Within r²SCAN+D4, PtTe2 (platinum ditelluride) (Pbca) is found to have a total magnetic moment per atom of 0.00 μB per atom.
Within r²SCAN+rVV10, Pd4Pb4GeAs (Cm) is found to have a total magnetic moment per atom of 0.00 μB per atom.
ZrPdGe (Pnma) was studied in r²SCAN+rVV10, where its total magnetic moment per atom equals 0.00 μB per atom.
Cu3PS4 (Pmn21) was studied in r²SCAN+rVV10, where its total magnetic moment per atom equals 0.00 μB per atom.
Within PBE, KAu5 (P6/mmm) is found to have a total magnetic moment per atom of 0.00 μB per atom.
PbCu2O2 (C2/c) was studied in r²SCAN+rVV10, where its total magnetic moment per atom equals 0.00 μB per atom.
La2Ni2As (Cmcm) was studied in r²SCAN+rVV10, where its total magnetic moment per atom equals 0.11 μB per atom.
Ba3Pd4P4 (P1) was studied in r2SCAN, where its total magnetic moment per atom equals 0.00 μB per atom.
Mg3I5Cl (P31m) was studied in r²SCAN+rVV10, where its total magnetic moment per atom equals 0.00 μB per atom.
MgCuAs (P4/nmm) was studied in r2SCAN, where its total magnetic moment per atom equals 0.00 μB per atom.
Within r2SCAN, YOs2B2 (Fddd) is found to have a total magnetic moment per atom of 0.00 μB per atom.
Within HSE06+D3, B6As (boron subarsenide) (R-3m) is found to have a total magnetic moment per atom of 0.00 μB per atom.